HSE06@PBE run on MgS (P63mc), (10-10) surface, 3.5 Å film finished: electron affinity = 3.32 eV